DFT results

DFT-PBE predicts that Co8 Nb3 Ti1 in P-4m2, tetragonal (-0.5% equibiaxial strain in (001)) has a strain perpendicular to the (001) plane of 0.475 %. DFT-PBEsol predicts that Pb2CGe in P3m1 has an elastic tensor component C13 of 42.54 GPa, an elastic tensor component C33 of 95.29 GPa, an elastic tensor component C44 of 15.14 GPa, an isotropic Poisson ratio (VRH) of 0.356, a longitudinal wave velocity of the polycrystalline aggregate of 3.076 km s⁻¹ and a speed of sound (shear waves, polycrystal) of 1.454 km s⁻¹. DFT-PBEsol predicts that O10 Ta3 V1 in Pm, monoclinic (under 10 GPa) has a hole effective mass (harmonic mean over directions) of 2.522 m₀. DFT-PBEsol predicts that Al1 Ga1 In2 O6 in R3, rhombohedral (uniaxial [1-100] strain of -0.75%) has an avg. transverse strain εT of 0.249 %. revPBE+D3(BJ) gives Ag5In3Sb4 in Pmm2 an average DOS within approximately ±0.4 eV of the Fermi level of 0.377 states/eV per atom. DFT-PBEsol gives CuPt-ordered Ga2PAs in R3m a speed of sound (shear waves, polycrystal) of 3.173 km s⁻¹ and a Debye temperature from elastic constants of 377.7 K. MACE-MPA-0 (machine-learned potential) gives Hg3 S2 Se1 in P-3m1, trigonal an enthalpy of formation of 0.0 eV/atom. GLLB-SC predicts that ScGe2SbTe5 in P3m1 (+3% biaxial strain in the (0001) plane) has a calculated minimum vertical band gap of 0.642 eV. WC gives Hf1 N2 Zr1 in P-3m1, trigonal (P-3m1-type order, 12% pairs of dissimilar atoms) an average DOS within approximately ±0.4 eV of the Fermi level of 0.266 states/eV per atom. DFT-PBEsol predicts that Al5 Co4 Ni1 in P4/m, tetragonal (-1.2% equibiaxial strain in (001)) has a magnetic moment per atom of 0.1 Bohr magnetons per atom. DFT-PBE gives In1 O3 Sc1 in C2/m, monoclinic (remark: doubtful: it includes the strain energy of another functional's geometry) an enthalpy of formation of -2.5 eV/atom. DFT (LDA) gives Cl4 Zr1 in P2/c, monoclinic (remark: doubtful) a hole effective mass (harmonic mean over directions) of 1.727 m₀.